Compound & Space group & Case & Method & Remark & Result \\
\hline
a-In-Zn-O (cation ratio In:Zn = 1:1) & - & In atom (bonded to 6 O; 3.24 Å from the defect) at interstitial H (charge -1; as H on metal; nearest metals Zn at 1.6 Å, In at 1.9 Å, Zn at 2.2 Å, In at 3.2 Å and In at 3.2 Å) & HSE06 on r2SCAN geometries & such values missed their lab check, which had only other elements; a learned potential made the glass; usually not the lowest form at this charge & nuclear quadrupole interaction constant C_Q(¹¹⁵In) 180 MHz \\
Ta$_{2}$AlC & P6$_{3}$/mmc & interstitial iridium (Ir$_{\mathrm{i}}$) & optB86b-vdW on r2SCAN geometries & not checked against measurements & solution energy of Ir relative to bulk Ir 0.53 eV \\
Ru(cymene)(chd) + CH$_{3}$ → Ru(cyclo[C(C(CH$_{3}$)$_{2}$)CHCHC(CH$_{3}$)CHCH])(chd) + CH$_{4}$ in the gas phase & - & chd: 1,3-cyclohexadiene, cymene: p-cymene & transition-state theory with Eckart tunneling on ωB97M-V//ωB97X-D3(BJ) & not checked against measurements & log₁₀[k$_{∞}$(100 °C)/(cm³ molec⁻¹ s⁻¹)] -17.3; log₁₀[k$_{∞}$(200 °C)/(cm³ molec⁻¹ s⁻¹)] -16.6; log₁₀[k$_{∞}$(300 °C)/(cm³ molec⁻¹ s⁻¹)] -16.0; log₁₀[k$_{∞}$(400 °C)/(cm³ molec⁻¹ s⁻¹)] -15.6 \\
Cl-covered Ge(001)-2×1 & - & reaction Ge2H6(g) + Cl* → GeH3* + GeH3Cl(g) (exchange with a surface group; the two bonds swap partners) at a surface Sn atom next to Ge, 2.56 nm² cell & transition-state theory on HSE06-D3(BJ)//r2SCAN+rVV10 & not checked against measurements; other bonds change too & common logarithm of the barrier-crossing frequency per free site, in s⁻¹, from the gas at 1 Torr and 300 °C -9.1; common logarithm of the barrier-crossing frequency per free site, in s⁻¹, from the gas at 1 Torr and 400 °C -7.3; common logarithm of the barrier-crossing frequency per free site, in s⁻¹, from the gas at 1 Torr and 500 °C -5.9; log10 of the surface reaction rate constant in s⁻¹, starting from the adsorbed state, at 300 °C -0.7; log10 of the surface reaction rate constant in s⁻¹, starting from the adsorbed state, at 400 °C 1.5; log10 of the surface reaction rate constant in s⁻¹, starting from the adsorbed state, at 500 °C 3.2 \\
bare (010) surface of NiSi (space group Pnma, b < a and b < c) & - & surface Ni atom (bonded to 5 Si, and to Ta of the adsorbate; level with the adsorbate-free surface's top heavy atom) beside reacted Ta(NMe2)5 (split into C8H24N4Ta (on Ni and Si) and C2H6N (on Ni and Si)), at a coverage of 0.44/nm² & r2SCAN on r2SCAN+rVV10 geometries & the thin slab distorts; the surface is metastable, as it has a lower form; other products may be lower & Ni Bader charge (ground state) -0.46 e; QTAIM charge of Ni in the presence of the core hole, including the hole's charge -0.10 e \\
a-Ga-Zn-O (cation ratio Ga:Zn = 1:5) & - & O atom (bonded to 4 Zn at 1.96 to 2.03 Å) (the 3rd highest in coupling of 3 such), defect-free quenched configuration #7 & LAK on r2SCAN geometries & such values missed their lab check; a learned potential made the glass & nuclear quadrupole coupling constant C_Q of ¹⁷O -2.45 MHz \\
Ir_Mo defect 1.5 Å beneath the Si-terminated (110) surface of Mo$_{3}$Si & - & - & rev-vdW-DF2 & - & vertical position of Ir above the clean surface's outermost atoms -1.61 Å; Δr(Ir) relative to the lattice site 0.08 Å; minimum Ir–Mo interatomic distance 2.50 Å; minimum Ir–Si interatomic distance 2.67 Å; Bader charge on Ir -1.05 e; maximal displacement magnitude among host atoms 0.07 Å \\
amorphous InGaZnO$_{4}$ surface carrying 6.9 × 10¹⁴ OH/cm² & - & band of the W-O stretch of O bonded to Ga and W (mixed with the Ga-O stretch of O bonded to Ga and W; one mode per cell) at the reacting site after the step O-WF5* + H2O → O-WF4(OH)* + HF (earlier: WF6 binds at O-H and loses F as HF), 1.2 nm² surface cell & PBEsol & not checked against measurements; one small patch, and a learned potential made the glass; the product may have lower forms; rough, from few k-points & infrared band strength per cell, summed over the two in-plane axes 380 km/mol \\
TiAlN$_{2}$ & I4$_{1}$/amd & He at a vacancy trap on the Ti sublattice, He coordinated to 6 N, one Al atom shifted from its own site onto the Ti sublattice & r2SCAN & - & Bader charge on He -0.06 e; Bader atomic volume of helium 4.7 Å3 \\
beta-SiC & - & phosphorus–vacancy defect pair (PSi–VC), 3C polytype, charge +2, spin 1/2, about C3v symmetry, nucleus: Si with 4 C at 1.87 to 1.91 Å, 3.03 Å from the atom with the most spin, mean of 3 alike & DD-PBE0 on HSE06 geometries & the isotropic part lacks core polarization & A$_{iso}$(²⁹Si) -19.0 MHz; anisotropic HF interaction constant b for ²⁹Si (defined by A∥ = a + 2b) -3.23 MHz \\
Ga_Hf near the a-HfO$_{2}$/a-In$_{3}$GaZn$_{2}$O$_{8}$ interface & - & 1.4 Å into the amorphous HfO2 from interface 1, at a site bonded to 6 O, Fermi level at the VBM of amorphous In3GaZn2O8, against α-Ga and hcp Hf & HSE06 & one site in one model; a hybrid's energy for a metal is a doubtful reference; not checked against measurements & formation energy, charge state 0 7.53 eV; formation energy, charge state -1 7.71 eV \\
Al$_{2}$O$_{3}$ on the As-terminated In$_{0.5}$Ga$_{0.5}$As(001) surface & - & As dangling bond (backed by one Al, one Ga and one In) with added OH (charge 0; 0.6 Å into the In0.5Ga0.5As from the interface; nearest its centre are O at 0.6 Å, H at 1.1 Å and As at 1.5 Å) in a stack & PBEsol on HSE06 geometries & atoms' shifts narrowly missed their lab check; one small model of the interface; the alloy is an ordered stand-in & defect-induced initial-state Al 2p core-level shift for one atom 3.9 Å from the defect center 0.06 eV; defect-induced initial-state In 3d core-level shift for one atom 4.0 Å from the defect center 0.04 eV; defect-induced initial-state O 1s core-level shift for one atom 4.2 Å from the defect center -0.07 eV; defect-induced initial-state O 1s core-level shift for one atom 4.4 Å from the defect center -0.01 eV; defect-induced ΔE$_{B}$(O 1s) (initial state, one atom 4.5 Å from the defect center, lower of 2 distinct values there) -0.05 eV; defect-induced ΔE$_{B}$(O 1s) (initial state, one atom 4.5 Å from the defect center, higher of 2 distinct values there) 0.02 eV \\
hydroxylated monoclinic ZrO2(001), with 7.5 bridging OH per nm² & - & etch step *Zr + *OH + HF(g) + HF(g) → *Zr-F + HF(g) + H2O(g) (HF turning OH into H2O, with a second HF as the proton's relay), 1.07 nm² cell & r2SCAN+rVV10 & - & slab valence band maximum (VBM) including surface states, relative to vacuum, before reaction -7.10 eV; E$_{LUMO}$ (slab, before reaction, vs. vacuum) -2.71 eV; E$_{HOMO}$ of the reacted slab (E$_{vac}$ = 0, any gas product removed) -7.30 eV; lowest unoccupied eigenvalue of the reacted slab, referenced to the vacuum level, with no gas-phase products present -3.00 eV \\
amorphous Ga-Zn oxide (Ga:Zn = 5:1) & - & O atom (bonded to 3 Ga; 3.05 Å from the defect) at interstitial H (charge +1; as a hydroxyl; nearest metals Ga at 2.3 Å, Ga at 2.3 Å, Ga at 2.5 Å, Ga at 3.3 Å and Ga at 3.3 Å) & r2SCAN & such values missed their lab check; a learned potential made the glass & nuclear quadrupole coupling constant C_Q of ¹⁷O 4.74 MHz; η (EFG) 0.18 \\
Ru_i in amorphous Ru$_{50}$Ti$_{50}$ & - & relaxation started from the biggest holes in the network, averaged over sites & PBEsol on r2SCAN geometries & the same calculation in r2SCAN missed its lab check; a learned potential made the glass; the glass settled further at some sites; some hops end in hardly any well; single hops understate the barrier to diffusion & energy barrier of the most facile single hop 1.13 eV \\
polar o-phase (Pca21) Hf$_{0.5}$Zr$_{0.5}$O$_{2}$ (011) film with 8 layers of metal ions and vacuum on both sides & - & alternating hafnium and zirconium planes, polar along c, strained +1.5% in both in-plane directions, both faces bare & HSE06 on r2SCAN+rVV10 geometries & not checked against measurements; it may have no barrier to the lower form; only metastable; the k-mesh can miss a band edge & bulk-referenced electron affinity (positive polarization face) 0.57 eV; χ (bulk CBM, P⁻ surface) 2.36 eV \\